Computed values

We ran rigid-ion Morse (force field) on orthorhombic SnTiO4 (Pnc2) (-2.4% strain applied along the [010] axis) and found that its ΔE vs. the undeformed cell is 4.494 meV/atom and its uniaxial stress (+ tensile, − compressive) is -5.275 GPa.

When rhombohedral Al2NP (R3m) (+2% (0001) biaxial strain) is calculated with PBE+D3(BJ), the ΔE vs. the undeformed cell is 8.591 meV/atom and the average in-plane stress (σxx + σyy)/2 (tensile > 0) is 4.524 GPa.

When cubic SnSi7 (P-43m) (+0.5% (001) biaxial strain) is calculated with GGA-PBE, the ΔE vs. the undeformed cell is 0.494 meV/atom and the average in-plane stress (σxx + σyy)/2 (tensile > 0) is 0.719 GPa.

When monoclinic IrRu4 (Cm) (+1.5% strain applied along the [010] axis) is calculated with MACE-MPA-0 (machine-learned potential), the ΔE vs. the undeformed cell is 5.605 meV/atom and the uniaxial stress (+ tensile, − compressive) is 8.376 GPa.

We ran PET-OMAD-S (machine-learned potential) on Ba2PbSnO6 (P4/mmm) (-1.5% biaxial strain in the (001) plane) and found that its ΔE vs. the undeformed cell is 6.092 meV/atom and its average in-plane stress (σxx + σyy)/2 (tensile > 0) is -4.487 GPa.

We ran r²SCAN on orthorhombic AlSc3N4 (Cmmm) (+1% strain applied along the [001] axis) and found that its ΔE vs. the undeformed cell is 1.308 meV/atom and its uniaxial stress (+ tensile, − compressive) is 3.908 GPa.

When cubic magnesium arsenide (Pn-3m) ((001) in-plane biaxial strain of +2.4%, no out-of-plane cell relaxation) is calculated with PET-OMat-S+D3(BJ) (machine-learned potential), the ΔE vs. the undeformed cell is 10.08 meV/atom and the average in-plane stress (σxx + σyy)/2 (tensile > 0) is 2.763 GPa.

When rhombohedral ZnMgO2 (R-3m) ((0001) in-plane biaxial strain of +1.5%, no out-of-plane cell relaxation) is calculated with GGA-PBE, the ΔE vs. the undeformed cell is 4.530 meV/atom and the average in-plane stress (σxx + σyy)/2 (tensile > 0) is 5.421 GPa.

We ran SevenNet-0 (machine-learned potential) on a freestanding sheet of cupric chloride (+3% in-plane uniaxial strain perpendicular to the shortest lattice vector) and found that its ΔE vs. the undeformed cell is 0.712 meV/atom and its uniaxial stress as force per unit width (positive for tension) is 0.188 N/m.

When orthorhombic TiZrSi2 (Pmn21) (+2% (010) biaxial strain) is calculated with PET-OMat-S (machine-learned potential), the ΔE vs. the undeformed cell is 10.22 meV/atom and the average in-plane stress (σxx + σyy)/2 (tensile > 0) is 5.038 GPa.

We ran GGA-PBEsol on a sheet of ZrTiSnSe6 (-1.2% biaxial strain in its plane) and found that its ΔE vs. the undeformed cell is 2.828 meV/atom and its mean in-plane stress (σxx + σyy)/2 (negative in compression) is -0.974 N/m.

When gaspéite (nickel(II) carbonate) (+0.5% (0001) biaxial strain) is calculated with SevenNet-0 (machine-learned potential), the ΔE vs. the undeformed cell is 0.403 meV/atom and the average in-plane stress (σxx + σyy)/2 (tensile > 0) is 1.391 GPa.

When tetragonal HZO (P-4m2) (+1.5% (001) biaxial strain) is calculated with GGA-PBEsol, the ΔE vs. the undeformed cell is 8.484 meV/atom and the average in-plane stress (σxx + σyy)/2 (tensile > 0) is 8.395 GPa.

When BaSiO3 (Amm2) (+2% biaxial strain in the (001) plane) is calculated with MACE-MPA-0 (machine-learned potential), the ΔE vs. the undeformed cell is 7.888 meV/atom and the average in-plane stress (σxx + σyy)/2 (tensile > 0) is 4.376 GPa.

We ran GFN1-xTB (tight binding) on 3R-tungsten disulphide (sheared by +2.4% between the [1-100] and [0001] axes) and found that its ΔE vs. the undeformed cell is 0.480 meV/atom and its tangential stress is 0.386 GPa.

When monoclinic Sn9Si7 (Cm) (+1.2% (001) biaxial strain) is calculated with GGA-PBEsol, the ΔE vs. the undeformed cell is 2.067 meV/atom and the average in-plane stress (σxx + σyy)/2 (tensile > 0) is 1.024 GPa.